Calculated properties

1. TaCrC2 (P3m1), on the lattice of TaCrN2: GGA-PBE average nearest-neighbor distance ⟨d_NN⟩ 1.945 Å, mean distance d_avg of the 4 nearest atoms from the C site 1.979 Å
2. MoNbS4, two-dimensional crystal: GGA-PBEsol average nearest-neighbor distance ⟨d_NN⟩ 2.409 Å, height difference Δz between the highest and lowest atoms 3.115 Å, lattice parameter a 3.234 Å, b 5.610 Å, mean distance d_avg of the 6 nearest atoms from the Mo site 2.405 Å
3. ordered Ga0.8Al0.2As (I-4m2), lattice parameters set to Ga4AlP5 values: GGA-PBE average nearest-neighbor distance ⟨d_NN⟩ 2.383 Å, mean distance d_avg of the 4 nearest atoms from the As site 2.384 Å
4. Pd6GeBi (R-3m), +3% biaxial strain in the (0001) plane, other dimensions held: r²SCAN average nearest-neighbor distance ⟨d_NN⟩ 2.641 Å, smallest first-neighbour distance of bismuth 2.944 Å, longest Bi–X distance (X = first-shell neighbor) 3.175 Å
5. Sr2ZrNbO6 (I4/m), +2.4% biaxial strain in the (100) plane, other dimensions held: GGA-PBE average nearest-neighbor distance ⟨d_NN⟩ 2.199 Å, smallest first-neighbour distance of oxygen 2.050 Å, longest O–X distance (X = first-shell neighbor) 2.159 Å
6. Ni4GeSi3 (R3), +1% biaxial strain in the (0001) plane, other dimensions held: GGA-PBE average nearest-neighbor distance ⟨d_NN⟩ 2.396 Å, smallest first-neighbour distance of nickel 2.376 Å, longest Ni–X distance (X = first-shell neighbor) 2.908 Å
7. ordered InP0.875As0.125 (Cm), -3% biaxial strain parallel to (010), zero out-of-plane strain: r²SCAN average nearest-neighbor distance ⟨d_NN⟩ 2.505 Å, smallest first-neighbour distance of phosphorus 2.495 Å, longest P–X distance (X = first-shell neighbor) 2.522 Å
8. Pt3PdSiGe3 (Pm), +1.6% biaxial strain parallel to (010), zero out-of-plane strain: GGA-PBEsol average nearest-neighbor distance ⟨d_NN⟩ 2.487 Å, smallest first-neighbour distance of palladium 2.509 Å, longest Pd–X distance (X = first-shell neighbor) 3.054 Å
9. SnC2O6 (C2), applied [001]–[010] shear of +2.25%: GGA-PBEsol average nearest-neighbor distance ⟨d_NN⟩ 1.446 Å, smallest first-neighbour distance of oxygen 1.361 Å, longest O–X distance (X = first-shell neighbor) 1.436 Å
10. InAl5P6 (Cm), on the lattice of InGa5P6: r²SCAN average nearest-neighbor distance ⟨d_NN⟩ 2.371 Å, mean distance d_avg of the 4 nearest atoms from the Al site 2.374 Å
11. InGa2Al3P6 (Cm), +1.6% uniaxial strain along [001], other dimensions held: GGA-PBEsol average nearest-neighbor distance ⟨d_NN⟩ 2.383 Å, smallest first-neighbour distance of phosphorus 2.353 Å, longest P–X distance (X = first-shell neighbor) 2.542 Å
12. WCs4TeO6 (P3), applied [1-100]–[11-20] shear of +2.25%: LDA average nearest-neighbor distance ⟨d_NN⟩ 2.203 Å, smallest first-neighbour distance of oxygen 1.777 Å, longest O–X distance (X = first-shell neighbor) 1.871 Å
13. AlCo3 (P-3m1), -3% uniaxial deformation along [11-20], cell otherwise fixed: GGA-PBE average nearest-neighbor distance ⟨d_NN⟩ 2.459 Å, smallest first-neighbour distance of aluminum 2.489 Å, longest Al–X distance (X = first-shell neighbor) 2.573 Å
14. HfSrSb2Se2 (P4mm), lattice parameters set to SrHfSb2Te2 values: GGA-PBEsol average nearest-neighbor distance ⟨d_NN⟩ 2.904 Å, first-shell ⟨d⟩ at the Se site 3.380 Å
15. LaBiGa2O6 (I-42m), on the lattice of LaBiAl2O6: GGA-PBE average nearest-neighbor distance ⟨d_NN⟩ 2.033 Å, mean distance d_avg of the 6 nearest atoms from the Ga site 1.939 Å
16. Al2Ni9Nb (P4/mmm), +1.5% uniaxial deformation along [100], cell otherwise fixed: GGA-PBEsol average nearest-neighbor distance ⟨d_NN⟩ 2.495 Å, smallest first-neighbour distance of niobium 2.538 Å, longest Nb–X distance (X = first-shell neighbor) 2.555 Å
17. ordered In0.5Ga0.5Se0.5Te0.5 (R3m), +3% biaxial strain parallel to (0001), zero out-of-plane strain: PBE+D3(BJ) average nearest-neighbor distance ⟨d_NN⟩ 2.674 Å, smallest first-neighbour distance of selenium 2.702 Å, longest Se–X distance (X = first-shell neighbor) 2.702 Å
18. Ge2OF2 (C2/m), -1.5% biaxial strain parallel to (001), zero out-of-plane strain: r2SCAN+rVV10 (remark: doubtful: two programs disagree under rev-vdW-DF2) average nearest-neighbor distance ⟨d_NN⟩ 1.913 Å, longest Ge–X distance (X = first-shell neighbor) 1.932 Å
19. SnGe8Si (Cm), +3% biaxial strain in the (001) plane, other dimensions held: GGA-PBEsol average nearest-neighbor distance ⟨d_NN⟩ 2.492 Å, smallest first-neighbour distance of tin 2.635 Å, longest Sn–X distance (X = first-shell neighbor) 2.691 Å
20. β-Si3N4 (P63/m), +2.25% biaxial strain parallel to (0001), zero out-of-plane strain: GGA-PBEsol average nearest-neighbor distance ⟨d_NN⟩ 1.760 Å, smallest first-neighbour distance of silicon 1.759 Å, longest Si–X distance (X = first-shell neighbor) 1.773 Å
21. ordered LuGa0.5Al0.5O3 (R3), lattice parameters set to In2GaAlO6 values: GGA-PBEsol average nearest-neighbor distance ⟨d_NN⟩ 1.957 Å, mean distance d_avg of the 6 nearest atoms from the Lu site 2.213 Å
22. Zn3CrAs2Cl2 (Cmm2), applied [010]–[001] shear of +2.25%: GGA-PBEsol average nearest-neighbor distance ⟨d_NN⟩ 2.427 Å, smallest first-neighbour distance of chromium 2.439 Å, longest Cr–X distance (X = first-shell neighbor) 2.821 Å
23. Zr5C2N3 (R-3m), +3% biaxial strain in the (0001) plane, other dimensions held: r²SCAN average nearest-neighbor distance ⟨d_NN⟩ 2.350 Å, smallest first-neighbour distance of carbon 2.351 Å, longest C–X distance (X = first-shell neighbor) 2.359 Å
24. hexagonal La2O3 (P-3m1), +1% biaxial strain parallel to (0001), zero out-of-plane strain: GGA-PBE average nearest-neighbor distance ⟨d_NN⟩ 2.463 Å, smallest first-neighbour distance of lanthanum 2.388 Å, longest La–X distance (X = first-shell neighbor) 2.762 Å
25. Hf3GeO8 (P-43m), +2% biaxial strain in the (111) plane, other dimensions held: GGA-PBE average nearest-neighbor distance ⟨d_NN⟩ 1.988 Å, smallest first-neighbour distance of hafnium 2.105 Å, longest Hf–X distance (X = first-shell neighbor) 2.402 Å
26. SnSSe (R3m), +1.6% uniaxial strain along [1-100], other dimensions held: GGA-PBEsol average nearest-neighbor distance ⟨d_NN⟩ 2.625 Å, smallest first-neighbour distance of tin 2.576 Å, longest Sn–X distance (X = first-shell neighbor) 2.716 Å
27. AlIn2As3 (P3m1), lattice parameters set to In2AlSb3 values: GGA-PBE average nearest-neighbor distance ⟨d_NN⟩ 2.752 Å, mean distance d_avg of the 4 nearest atoms from the As site 2.806 Å
28. SnCu2Tl2S4 (Ibam), +2.4% biaxial strain parallel to (100), zero out-of-plane strain: GGA-PBEsol average nearest-neighbor distance ⟨d_NN⟩ 2.520 Å, smallest first-neighbour distance of sulfur 2.291 Å, longest S–X distance (X = first-shell neighbor) 2.470 Å
29. Al2In3ScN6 (Cm), applied [100]–[010] shear of +1.2%: GGA-PBEsol average nearest-neighbor distance ⟨d_NN⟩ 1.983 Å, smallest first-neighbour distance of indium 2.100 Å, longest In–X distance (X = first-shell neighbor) 2.190 Å
30. ZrSnS2Se2, two-dimensional crystal: GGA-PBEsol average nearest-neighbor distance ⟨d_NN⟩ 2.608 Å, height difference Δz between the highest and lowest atoms 3.290 Å, lattice parameter a 3.658 Å, b 6.500 Å, mean distance d_avg of the 6 nearest atoms from the Zr site 2.643 Å
31. KO3Br (R3m), +3% shear strain between [0001] and [11-20]: GGA-PBEsol average nearest-neighbor distance ⟨d_NN⟩ 1.912 Å, smallest first-neighbour distance of potassium 2.829 Å, longest K–X distance (X = first-shell neighbor) 3.080 Å
32. TaS2 (P63/mmc), on the lattice of TaSe2: PBE+D3(BJ) average nearest-neighbor distance ⟨d_NN⟩ 2.503 Å, mean distance d_avg of the 3 nearest atoms from the S site 2.503 Å